| formula | symmetry | method | remark | energy of mixing from ZnSe and HgSe in the F-43m structure [meV/atom] |
|---|---|---|---|---|
| ZnHgSe2 | P-4m2 | HSE06 | doubtful: it includes the strain energy of another functional's geometry | 17.55 |